Computed values

GaAlSb2 in Pmm2, neutral Al on the Sb site (Al(Sb)) (site 1 of 6), 24 atoms per supercell, pure elements as reference
functional: DFT-LDA
remark: doubtful: it includes the strain energy of another functional's geometry
defect formation energy: 1.95 eV

SrPd2GeP in I4mm, neutral P-on-Pd antisite, 25-atom cell, from the pure elements
functional: DFT (PBEsol)
defect formation energy: 1.60 eV

Y5InAl2 in Fmmm, neutral Al on the Y site (Al(Y)) (4-fold site), 32 atoms per supercell, pure elements as reference
functional: DFT-LDA
remark: doubtful: it includes the strain energy of another functional's geometry
defect formation energy: 0.16 eV

Sc5ZrIn4 in P4/mmm, neutral Sc vacancy (V(Sc)) (site 2 of 3), 40 atoms per supercell, pure elements as reference
functional: r2SCAN+D3(BJ)
defect formation energy: 1.47 eV